DFT results

| crystal | symmetry | method | formation energy [eV per atom] |
|---|---|---|---|
| GaAuLa2 | P4/mmm, no. 123 | r2SCAN | -0.73 |